At the r²SCAN+rVV10 level, the band of the symmetric C-H stretch of CH3 bonded to C (6 modes per cell) at the reacting site after the step O-H* + Hf(OiPr)4 → O-Hf(OiPr)3* + iPrOH on Q³ α-cristobalite SiO2(101) surface (4.9 SiOH nm⁻²) (lateral cell size 1.6 nm²) (remark: such values missed their lab check in r2SCAN+rVV10; the product may have lower forms) shows a lowest harmonic frequency in the band of 3007 1/cm and a highest harmonic frequency in the band of 3020 1/cm.
At the r²SCAN+rVV10 level, the band of the antisymmetric C-H stretch of CH3 bonded to Ir (2 modes per cell) at the reacting site before the step Me* + H* → CH4 (earlier: CH4 dissociates at a bond to H) on bare Ir(111) surface (lateral cell size 1.0 nm²) (remark: such values missed their lab check in r2SCAN+rVV10) shows a lowest harmonic frequency in the band of 3105 1/cm and a highest harmonic frequency in the band of 3110 1/cm.
At the r²SCAN+rVV10 level, the band of the antisymmetric C-H stretch of CH3 bonded to Ga (2 modes per cell) at the reacting site after the step O-GaMe2* + H2O → O-GaMe(OH)* + CH4 (earlier: GaMe3 binds at O-H and loses Me as CH4) on amorphous InGaZnO4 with 6.9 OH per nm² (1.2 nm² cell) (remark: such values missed their lab check in r2SCAN+rVV10; one small patch, and a learned potential made the glass; the product may have lower forms) shows a lowest harmonic frequency in the band of 3125 1/cm and a highest harmonic frequency in the band of 3131 1/cm.
According to r²SCAN+rVV10, the band of the Ge-H stretch of GeH bonded to three Ge (5 modes per cell) at the reacting site before the step Ge-H* + SiMe3(NMe2) → Ge-SiMe3* + HNMe2 on H-terminated Ge(111) (one H per surface Ge atom) (lateral cell size 1.2 nm²) has a lowest harmonic frequency in the band of 2040 1/cm and a highest harmonic frequency in the band of 2051 1/cm.
According to r²SCAN+rVV10, the band of the skeletal bend at CH bonded to two C and Hf (the lower in wavenumber of 2 such; 4 modes per cell) at the reacting site after the step O-H* + HfCp2Cl2 → O-Hf(C5H5)2Cl* + HCl on hydroxylated m-HfO2(-111) with 2.3 terminal and 2.3 bridging OH groups per nm² (lateral cell size 1.3 nm²) (remark: such values missed their lab check in r2SCAN+rVV10; the product may have lower forms) has a lowest harmonic frequency in the band of 619 1/cm and a highest harmonic frequency in the band of 628 1/cm.
At the r²SCAN+rVV10 level, the band of the scissor of NH2 bonded to Si (4 modes per cell) at the reacting site after the step N-H* + HfCl4 → N-HfCl3* + HCl on β-Si3N4(10-10) with 4.5 NH2/nm² and 4.5 NH/nm² (lateral cell size 1.3 nm²) (remark: such values missed their lab check in r2SCAN+rVV10; the product may have lower forms) shows a lowest harmonic frequency in the band of 1558 1/cm, a highest harmonic frequency in the band of 1582 1/cm, a harmonic vibrational wavenumber for light polarised along the surface normal of 1580 1/cm and a harmonic wavenumber for an electric field parallel to the surface of 1571 1/cm.
According to r²SCAN+rVV10, the band of the Hf-N stretch of N bonded to two C and Hf (mixed with the rock of CH3 bonded to C; rock of CH3 bonded to N; the higher in wavenumber of 2 such; 2 modes per cell) at the reacting site after the step N-H* + Hf(NEtMe)4 → N-Hf(NEtMe)3* + HNEtMe on Si(100)-(2×1), with one NH2 and one H on each dimer, and every NH2 on the same side of the row (1.2 nm² cell) (remark: the product may have lower forms) has a lowest harmonic frequency in the band of 550 1/cm and a highest harmonic frequency in the band of 573 1/cm.
According to r²SCAN+rVV10, the band of the bend of OH bonded to two Zr (the highest in wavenumber of 4 such; 4 modes per cell) on hydroxylated monoclinic ZrO2(001) (bridging OH density 7.5 nm⁻²) (lateral cell size 1.1 nm²) (remark: such values missed their lab check in r2SCAN+rVV10) has a lowest harmonic frequency in the band of 1036 1/cm and a highest harmonic frequency in the band of 1040 1/cm.
At the r²SCAN+rVV10 level, the band of the Hf-N stretch of N bonded to two C and Hf (mixed with the rock of CH3 bonded to N; 2 modes per cell) at the reacting site after the step N-H* + Hf(NMe2)4 → N-Hf(NMe2)3* + HNMe2 on AlN(10-10) passivated with one NH2 group on every outermost Al and one H atom on every outermost N (lateral cell size 0.9 nm²) (remark: noisy force constants; the product may have lower forms) shows a lowest harmonic frequency in the band of 523 1/cm and a highest harmonic frequency in the band of 531 1/cm.
At the r²SCAN+rVV10 level, the band of the C-H stretch of CH bonded to two C and Ru (4 modes per cell) at the reacting site before the step C5H5* → C5H4* + H* (earlier: Cp is adsorbed alone) on bare Ru(0001) (1.0 nm² cell) (remark: such values missed their lab check in r2SCAN+rVV10) shows a lowest harmonic frequency in the band of 3147 1/cm and a highest harmonic frequency in the band of 3169 1/cm.
According to r²SCAN+rVV10, the band of the bend of GeH bonded to Ge and two Si (2 modes per cell) at the reacting site after the step O-H* + SiMe3(NMe2) → O-SiMe3* + HNMe2 on Si0.5Ge0.5(100), with OH on each dimer's Si and H on its Ge, on alternate sides of the row (1.2 nm² cell) (remark: one random arrangement of the alloy; the product may have lower forms) has a lowest harmonic frequency in the band of 570 1/cm and a highest harmonic frequency in the band of 599 1/cm.
According to r²SCAN+rVV10, the band of the bend of OH bonded to two Al (the 2nd highest in wavenumber of 3 such; 5 modes per cell) at the reacting site after the step O-H* + (O)2MoF4* → (O)3MoF3* + HF (earlier: MoF6 binds at O-H and loses F as HF, then the grafted group loses F as HF to another O-H) on hydroxylated α-Al2O3(0001) with a bridging OH density of 15.3 nm⁻² (lateral cell size 1.4 nm²) (remark: such values missed their lab check in r2SCAN+rVV10; the product may have lower forms) has a lowest harmonic frequency in the band of 871 1/cm, a highest harmonic frequency in the band of 958 1/cm, a harmonic vibrational wavenumber for light polarised along the surface normal of 878 1/cm and a harmonic wavenumber for an electric field parallel to the surface of 910 1/cm.
At the r²SCAN+rVV10 level, the band of the Si-H stretch of SiH bonded to three C (4 modes per cell) at the reacting site after the step Si-H* + Hf(NMe2)4 → Si-Hf(NMe2)3* + HNMe2 on 4H-SiC(0001), with one H on each top Si atom (1.0 nm² cell) (remark: the product may have lower forms) shows a lowest harmonic frequency in the band of 2136 1/cm, a highest harmonic frequency in the band of 2150 1/cm, a harmonic vibrational wavenumber for light polarised along the surface normal of 2150 1/cm and a harmonic wavenumber for an electric field parallel to the surface of 2145 1/cm.
At the r²SCAN+rVV10 level, the band of the antisymmetric C-H stretch of CH3 bonded to N (the lower in wavenumber of 2 such; 6 modes per cell) at the reacting site after the step C-H* + Hf(NMe2)4 → C-Hf(NMe2)3* + HNMe2 on diamond(111), with one H on each top C atom (0.9 nm² cell) (remark: the product may have lower forms) shows a lowest harmonic frequency in the band of 2961 1/cm and a highest harmonic frequency in the band of 2972 1/cm.
At the r²SCAN+rVV10 level, the band of the antisymmetric Rh-O stretch of O bonded to three Rh (2 modes per cell) at the reacting site after the step OMe* → O* + CH3* (earlier: OMe is adsorbed alone) on bare Rh(111) surface (lateral cell size 1.0 nm²) (remark: such values missed their lab check in r2SCAN+rVV10; the product may have lower forms) shows a lowest harmonic frequency in the band of 382 1/cm and a highest harmonic frequency in the band of 398 1/cm.
According to r²SCAN+rVV10, the band of the antisymmetric Ga-N stretch of N bonded to three Ga and Hf (mixed with the motion of the slab's own bonds; Ga-N stretch of N bonded to three Ga and Hf; the 2nd highest in wavenumber of 3 such; 2 modes per cell) at the reacting site after the step HfCl4 → HfCl3* + Cl* on bare GaN(10-10) (1.0 nm² cell) (remark: the product may have lower forms) has a lowest harmonic frequency in the band of 613 1/cm and a highest harmonic frequency in the band of 638 1/cm.